First-principles data

## α-CaB2H8 (Fddd), point defect Va_B (q = 0), supercell size: 44 atoms
DFT (PBEsol) results
total magnetic moment per cell: 1 μB
largest atomic spin magnetic moment: 0.041 μB